We ran r²SCAN on ordered CdSi0.5Ge0.5P1.5As0.5 (P1) and found that its V/N is 22.5 Å^3/atom. We ran TASK on NbVMo2Se6Te2 (Imm2) and found that its average DOS within approximately ±0.4 eV of the Fermi level is 0.234 states/eV per atom, its degree of spin polarisation around EF is 2.80 % and its max. atomic spin moment ms is 1.746 Bohr magnetons. When the Cs2SnHg2Te4 (100) surface (C2/m) (8.1 Å thin film) is calculated with HSE06, the electron affinity is 3.08 eV. We ran r²SCAN on a Hf substitutional on Fe (Hf(Fe)) in CuAl2-type FeGe2 (1-in-8 replacement) (remark: doubtful) and found that its net spin magnetic moment per cell is 11.02 Bohr magnetons. When the Y4ScCu5 (101) surface (P4/mmm) (13.3 Å thin film) is calculated with r²SCAN, the E_surf is 1.50 J m⁻². When the Ba6PtS5 (010) surface (C2/m) (20.1 Å thin film) is calculated with rev-vdW-DF2 (remark: doubtful: it includes the strain energy of another functional's geometry), the E_surf is 0.84 J m⁻². When HfTi2AlN (Cmcm) is calculated with PBEsol, the average DOS within approximately ±0.2 eV of the Fermi level is 0.510 states/eV per atom, the GH is 110.9 GPa, the polycrystalline Young's modulus (Hill) is 268.0 GPa, the Poisson's ratio (Hill) is 0.209, the isotropic aggregate VP is 6.460 km s⁻¹ and the vt (polycrystal) is 3.919 km s⁻¹. We ran HISS on the TaAu5 (100) surface (C2/m) (11.9 Å thin film) and found that its work function φ is 4.44 eV. We ran r2SCAN+rVV10 on CoCu3Al6 (P3m1) and found that its V/N is 14.1 Å^3/atom. We ran HSE12s on BaCuSO (Pmmm) and found that its calculated band gap Eg is 0.00 eV. We ran LDA on the Pt2PdB (100) surface (Cmcm) (8.4 Å thin film) (remark: doubtful: it includes the strain energy of another functional's geometry) and found that its E_surf is 2.31 J m⁻². We ran rMS-RPBEl on a neutral Ag-on-Au antisite (Ag(Au)) (site 2 of 2) in Mg2Sc2Au2AgZn (P-4m2) (simulation box of 32 atoms) and found that its average DOS within approximately ±0.4 eV of the Fermi level is 0.504 states/eV per atom.